Calculated properties

We ran DFT (LDA) on Sn<sub>2</sub>GeSeTe<sub>2</sub> (space group P3m1) (biaxially strained by -0.5% in the (0001) plane) (remark: doubtful: the gap is so narrow that the bands may be inverted) and found that its hole effective mass (harmonic mean over directions) is 0.182 m0.

We ran DFT-PBE on CdZnTe<sub>2</sub> (space group P-4m2) (biaxially strained by -2.4% in the (110) plane) and found that its hole effective mass (harmonic mean over directions) is 0.174 m0, its total energy per atom referenced to zero strain is 5.450 meV/atom and its average in-plane normal stress (+ tensile, − compressive) is -1.152 GPa.